First-principles data

Formula	Symmetry	Case	Method	Remark	Result
Cd3HgZn4S8	Pm	Li substituting for Zn (site 1 of 4), 1 in 8	HSE06	doubtful: it includes the strain energy of another functional's geometry	substitution energy E_sub 0.9 eV
In₃GaN₂As₂	No. 35	neutral As antisite on the N site, supercell size: 32 atoms, reference: pure elements	SevenNet-0 (machine-learned potential)	-	ΔEf -0.7 eV
Al3BNP3	Cm	(010) surface, 8.7 Å film	HSE06	-	calculated min. direct gap 1.521 eV
Hf₃Ti₂NbO₁₀	No. 8	neutral vacant Hf site (site 1 of 3), supercell size: 48 atoms, reference: pure elements	r2SCAN	doubtful	ΔEf 2.3 eV
huanzalaite (magnesium wolframate)	-	W-site Sr, sublattice concentration 1/8	SOGGA11	doubtful: it includes the strain energy of another functional's geometry	substitution energy E_sub 8.8 eV
Y₂ScN₃ (11-20)	No. 164	6.7 Å thick	PBEsol	-	electron affinity 2.0 eV
strontium titanium oxide	No. 167	neutral vacant Ti site, periodic cell with 40 atoms	r2SCAN-L	doubtful: the moment doesn't fit the electron count, so bands are partly filled on this k-mesh	net spin magnetisation per cell 3.333 μ_B; maximum spin magnetic moment on a single atom 0.375 μ_B
HfCr₆P₄	No. 187	P-site Sb (6-fold site), sublattice concentration 1/12	PET-OMat-S (machine-learned potential)	-	substitution energy E_sub 2.7 eV
Ti₃Pd₅	No. 123	-	HSE06	-	calculated electronic band gap 0.0 eV
BaMg2P2O8	P-3	(10-11) surface, 12.0 Å film	r2SCAN	-	E_vac − E_VBM 6.6 eV
Ge4C	R-3m	(11-20) surface, 7.4 Å film	r2SCAN	-	work function Φ 4.8 eV
AuAlS₂	No. 15	-	PBEsol	-	calculated min. direct gap 1.057 eV
La2CoZnBi	P4/mmm	neutral Bi-on-Co antisite, 30-atom cell, from the pure elements	HSE06	doubtful: it includes the strain energy of another functional's geometry	ΔEf 2.6 eV
BaPtSn₃	No. 107	neutral Pt antisite on the Sn site (9-fold site), periodic cell with 25 atoms	r2SCAN	-	average outward movement of the atoms coordinating the defect site -0.120 Å; maximum change in position of a host atom 0.120 Å
HfPdCu	-	(110) film, about 7 Å thick, with Zn for the outermost Cu	LDA	-	work function Φ 4.7 eV
Cs₂TiP₂	No. 72	Ti-site Nb, sublattice concentration 1/6	LDA	doubtful: it includes the strain energy of another functional's geometry	substitution energy E_sub 1.0 eV